compound  space group  system  method  remark  result
PbGe3C2  #156  pressure: 5 GPa  SOGGA  -  volume 16.6 Å³ per atom
HfPtCuSi2  I-4m2  -  MACE-MPA-0 (machine-learned potential)  -  bulk modulus 181 GPa
GaTl2LiF6  #164  -  PBEsol  without LO-TO splitting  highest zone-center phonon 558 cm⁻¹
ordered Hg0.5Zn0.5BeSSe  #35  -  PBEsol  -  bulk modulus 74 GPa